We ran DFT-PBEsol on a two-dimensional crystal of O6 S2 Sr1 (No. 146) (1 layer) and found that its electron affinity is 2.26 eV.

We ran r2SCAN+rVV10 on the Al1 Co1 F6(10-10) surface (No. 148) (7.2 Å film) and found that its electron affinity is 8.44 eV.

When the Ag1 Cd1 In1 Se3(010) surface (No. 8) (4.3 Å film) is calculated with vdW-DF3-opt2, the electron affinity is 4.26 eV.

When the Al2 In3 Sb5(11-20) surface (No. 160) (9.0 Å film) is calculated with TASK, the electron affinity is 3.42 eV.

When a two-dimensional crystal of Ga3 In1 Se3 Te1 (No. 8) (2 layers) is calculated with HISS (remark: doubtful), the electron affinity is 4.04 eV.

When a (100)-oriented slab of Br5 In1 Na4 (about 14 Å thick ({310} on the underlying cubic axes), with K for the outermost Na) is calculated with DFT-PBEsol, the electron affinity is 1.50 eV.

We ran DFT-r2SCAN on the Ge1 Sn1(0001) surface (No. 194) (14.1 Å film, hydrogen-capped) and found that its electron affinity is 4.41 eV.

We ran HLE17 on the Cd1 Te1(010) surface (No. 61) (9.2 Å film) and found that its electron affinity is 4.57 eV. As measured, Cd1 Te1 (zinc blende, F-43m) has an electron affinity of 4.3 eV.

When the theta-Al2O3(100) surface (22.9 Å film) is calculated with HSE06@PBE, the electron affinity is 1.89 eV. Experiment gives Al2O3 (amorphous) an electron affinity of 3 eV.

When the (010) surface of CdZn3Te4 (Cm) (6.5 Å film) is calculated with HISS+SOC, the electron affinity is 3.35 eV.

We ran DFT-r2SCAN on the Hg1 Na2 Se4 Sn1(100) surface (No. 82) (16.8 Å film) and found that its electron affinity is 4.29 eV.

We ran r2SCAN+SOC on the La1 P1 Pd1(11-20) surface (No. 194) (6.3 Å film) and found that its electron affinity is 3.36 eV.

We ran r2SCAN+D3(BJ)-ATM on S substituting for Br in a sheet of RhBr3 (1 in 24) and found that its electron affinity is 5.42 eV.

When a two-dimensional crystal of Pt1 S6 Sn2 (No. 12) (1 layer) is calculated with HSE06@PBE, the electron affinity is 4.61 eV.

When the (010) surface of CsInBr3 (P-1) (15.0 Å film) is calculated with HISS, the electron affinity is 2.59 eV.

When the O6 Os2 Sr1(10-11) surface (No. 162) (3.4 Å film) is calculated with r2SCAN+D3(BJ), the electron affinity is 4.29 eV.

When a (100)-oriented slab of Ba2 Se4 Ti1 (about 7 Å thick (on the ordered crystal's own axes)) is calculated with HISS (remark: doubtful: this k-mesh is coarse for a metal), the electron affinity is 4.05 eV.

When a two-dimensional crystal of Br1 H2 Lu1 (No. 166) (1 layer) is calculated with rev-vdW-DF2, the electron affinity is 3.29 eV.

We ran rVV10 on a two-dimensional crystal of Bi1 Ga1 Sn1 Te1 (No. 160) (1 layer) (remark: doubtful) and found that its electron affinity is 4.15 eV.

When a two-dimensional crystal of Br2 S2 Zr1 is calculated with DFT-HSE06, the electron affinity is 4.31 eV.

We ran DFT-PBEsol on the (100) surface of Mg3ZnO4 (Imm2) (7.0 Å film) and found that its electron affinity is 2.85 eV.

When the Bi1 Ca2 O6 Sc1(010) surface (No. 14) (5.8 Å film) is calculated with MS1, the electron affinity is 3.70 eV.

We ran TASK on the Pd1 S1(101) surface (No. 131) (12.1 Å film) and found that its electron affinity is 5.12 eV.

We ran rev-vdW-DF2 on the (11-20) surface of Na2Li2SrP2 (R-3m) (4.4 Å film) and found that its electron affinity is 2.64 eV.